| compound | symmetry | theory | remark | reciprocal of the direction-averaged inverse hole effective mass [m_e] |
|---|---|---|---|---|
| Pb4O2SBr2 | C2/m | r2SCAN | doubtful | 1.456 |
| monoclinic CaYAgS₃ | C2/m | PBEsol | doubtful | 0.408 |